Calculated properties

When FeAl (space group No. 123) is calculated with r²SCAN, the magnetic moment is 0.0 μB per atom. We ran anisotropic Eliashberg theory in PBEsol on Th3P4-type La3S4 and found that its superconducting temperature by anisotropic Eliashberg theory is 12.9 K. In experiments on La3S4 (I-43d), the superconducting temperature is 8 K (γ, Th3P4 type, approximate value).